Mg3MnNi2 [Fd-3m], (110) facet, top layer 2 Mg, then Ni | DFT (r2SCAN) | WF 3.22 eV